SrTaPt (#129)
functional: SevenNet-l3i5 (machine-learned potential)
remark: doubtful: it relaxed to a cell whose proportions differ from the given one's by over 8%
lowest ω_opt(Γ) (< 0 if imaginary): 50.55 1/cm

TiAlC2 (#123)
functional: DFT-PBEsol
elastic tensor component C13: 127.5 GPa
elastic tensor component C33: 391.6 GPa
elastic tensor component C44: 79.70 GPa
Poisson's ratio (Voigt–Reuss–Hill average): 0.290
longitudinal sound speed in the polycrystalline material: 9.450 km/s
transverse elastic wave velocity in the polycrystal: 5.142 km/s